{"compound": "Sr3Rh2Sn4", "space_group": "C2/m", "method": "r2SCAN", "Sr-4d N(E_F) per eV per Sr atom": 0.48, "Rh-4d N(E_F) per eV per Rh atom": 0.63, "Sn-5s N(E_F) per eV per Sn atom": 0.043, "Sn-5p N(E_F) per eV per Sn atom": 0.47}
{"compound": "Y2ZnAs", "space_group": "Amm2", "method": "r2SCAN", "Y-4d N(E_F) per eV per Y atom": 0.75, "Zn-3d N(E_F) per eV per Zn atom": 0.013, "As-4s N(E_F) per eV per As atom": 0.007, "As-4p N(E_F) per eV per As atom": 0.054}
{"compound": "YCrAl5", "space_group": "P4/mmm", "method": "r2SCAN", "Y-4d N(E_F) per eV per Y atom": 0.43, "Cr-3d N(E_F) per eV per Cr atom": 0.74, "Al-3p N(E_F) per eV per Al atom": 0.22}
{"compound": "MoRuRhPt", "space_group": "Pmmm", "method": "r2SCAN", "Mo-4d N(E_F) per eV per Mo atom": 1.42, "Ru-4d N(E_F) per eV per Ru atom": 0.84, "Rh-4d N(E_F) per eV per Rh atom": 0.76, "Pt-5d N(E_F) per eV per Pt atom": 0.46}
{"compound": "TiNbRhIr", "space_group": "I-4m2", "method": "r2SCAN", "Ti-3d N(E_F) per eV per Ti atom": 1.31, "Nb-4d N(E_F) per eV per Nb atom": 1.01, "Rh-4d N(E_F) per eV per Rh atom": 0.56, "Ir-5d N(E_F) per eV per Ir atom": 0.34}
{"compound": "Ca2HfNbAs4", "space_group": "P2/m", "method": "r2SCAN", "Ca-3d N(E_F) per eV per Ca atom": 0.12, "Hf-5d N(E_F) per eV per Hf atom": 0.41, "Nb-4d N(E_F) per eV per Nb atom": 1.55, "As-4s N(E_F) per eV per As atom": 0.006, "As-4p N(E_F) per eV per As atom": 0.17}
{"compound": "Fe3Ni2N", "space_group": "P4132", "method": "r2SCAN", "Fe-3d N(E_F) per eV per Fe atom": 0.77, "Ni-3d N(E_F) per eV per Ni atom": 1.13, "N-2p N(E_F) per eV per N atom": 0.086}
{"compound": "Ce2PdCuSb4", "space_group": "P-4m2", "method": "r2SCAN+rVV10", "Ce-5d N(E_F) per eV per Ce atom": 0.41, "Ce-4f N(E_F) per eV per Ce atom": 1.23, "Pd-4d N(E_F) per eV per Pd atom": 0.28, "Cu-3d N(E_F) per eV per Cu atom": 0.075, "Sb-5s N(E_F) per eV per Sb atom": 0.028, "Sb-5p N(E_F) per eV per Sb atom": 0.36}
{"compound": "Ca7Ge3N2", "space_group": "Cmmm", "method": "r2SCAN", "Ca-3d N(E_F) per eV per Ca atom": 0.077, "Ge-4s N(E_F) per eV per Ge atom": 0.036, "Ge-4p N(E_F) per eV per Ge atom": 0.35, "N-2p N(E_F) per eV per N atom": 0.040}
{"compound": "Sc3ZrCo4", "space_group": "P4/mmm", "method": "r2SCAN", "Sc-3d N(E_F) per eV per Sc atom": 0.28, "Zr-4d N(E_F) per eV per Zr atom": 0.45, "Co-3d N(E_F) per eV per Co atom": 0.16}
{"compound": "Sr2Pd4In3Bi", "space_group": "P-4m2", "method": "r2SCAN", "Sr-4d N(E_F) per eV per Sr atom": 0.33, "Pd-4d N(E_F) per eV per Pd atom": 0.19, "In-5s N(E_F) per eV per In atom": 0.076, "In-5p N(E_F) per eV per In atom": 0.49, "Bi-6s N(E_F) per eV per Bi atom": 0.042, "Bi-6p N(E_F) per eV per Bi atom": 0.39}
{"compound": "Ti3TaC4", "space_group": "Pm-3m", "method": "r2SCAN", "Ti-3d N(E_F) per eV per Ti atom": 0.29, "Ta-5d N(E_F) per eV per Ta atom": 0.23, "C-2p N(E_F) per eV per C atom": 0.13}
{"compound": "BaNb3Te3", "space_group": "P21/m", "method": "r2SCAN+rVV10", "Ba-5d N(E_F) per eV per Ba atom": 0.11, "Nb-4d N(E_F) per eV per Nb atom": 0.58, "Te-5s N(E_F) per eV per Te atom": 0.005, "Te-5p N(E_F) per eV per Te atom": 0.16}
{"compound": "PrNiIn", "space_group": "P-62m", "method": "r2SCAN", "Pr-5d N(E_F) per eV per Pr atom": 1.06, "Ni-3d N(E_F) per eV per Ni atom": 0.65, "In-5s N(E_F) per eV per In atom": 0.045, "In-5p N(E_F) per eV per In atom": 0.92}
{"compound": "Fe2Ni3Ir5", "space_group": "C2/m", "method": "r2SCAN", "Fe-3d N(E_F) per eV per Fe atom": 0.47, "Ni-3d N(E_F) per eV per Ni atom": 0.70, "Ir-5d N(E_F) per eV per Ir atom": 0.75}
{"compound": "Pd9AgSb2", "space_group": "P4/mmm", "method": "r2SCAN", "Pd-4d N(E_F) per eV per Pd atom": 0.48, "Ag-4d N(E_F) per eV per Ag atom": 0.088, "Sb-5s N(E_F) per eV per Sb atom": 0.063, "Sb-5p N(E_F) per eV per Sb atom": 0.23}